r2SCAN meta-GGA gives a thin film exposing the (001) face of AuAg4 intermetallic (~10 Å thick ({100} of the parent cubic lattice)) (remark: doubtful) an E_vac − EF of 4.16 eV.

HSE06 hybrid DFT predicts that the (110) surface plane of tetragonal Rh8Pd intermetallic (I4/mmm) (thickness t = 11.4 Å) has an E_vac − EF of 5.23 eV.

GGA-PBEsol gives the (010) surface of AgGeSiP3 (Cm) (5.6 Å film) an E_vac − EF of 5.25 eV.

HSE06 hybrid DFT gives the (101) surface plane of tetragonal Ta5Fe intermetallic (P4/mmm) (thickness t = 12.1 Å) an E_vac − EF of 3.66 eV.

HSE06 hybrid DFT gives the (110) surface plane of tetragonal Zr3Fe2Cu intermetallic (P4/mmm) (thickness t = 8.8 Å) an E_vac − EF of 3.97 eV.

HSE06 hybrid DFT gives a tetragonal lanthanum antimonide La2Sb(101) slab (P4/nmm) (thickness t = 16.4 Å) an E_vac − EF of 2.46 eV.

GGA-PBEsol gives a thin film exposing the (101) face of MoSi2 (molybdenum disilicide) (~12 Å thick) an E_vac − EF of 5.04 eV.

DFT-LDA gives the (110) surface of VCo4Al5 (P4/mmm) (7.9 Å film) an E_vac − EF of 4.87 eV.